Simulation summary

orthorhombic As1 Bi6 P1 Sc8 [Immm, #71] / PET-MAD-S 1.6 (machine-learned potential) / shear modulus (VRH average) 36.74 GPa / Hill Young's modulus E_H 92.22 GPa / highest Γ-point phonon frequency of the simulation cell 264.9 cm-1 / alloy formation enthalpy from the Cmmm parent compounds Sc₄AsBi₃ and Sc₄PBi₃ 0.444 meV atom⁻¹ / polycrystalline Poisson's ratio ν (Hill average) 0.255 / polycrystalline longitudinal sound velocity 3.972 km s⁻¹